{"compound": "GaInN₆Sc₄", "space_group": "Pm", "method": "PW91", "calculated min. direct gap [eV]": 1.084}